First-principles data

* tiemannite (HgSe), substitutional iridium on the mercury site, substituted fraction x = 1/16: r2SCAN meta-GGA substitution energy 2.00 eV
* ScTeS2 (P21/m): rev-vdW-DF2 energy of mixing from ScTe3 and ScS3 in the Cmcm structure -72.86 meV/atom